First-principles data

[LDA] hafnium indium carbide (R3m) (remark: doubtful: it includes the strain energy of another functional's geometry): energy relative to the P63/mmc structure = 26.57 meV/atom
[r2SCAN] Co8SiGe3 (Pm-3m) (remark: doubtful): magnetic moment = 0.48 μB per atom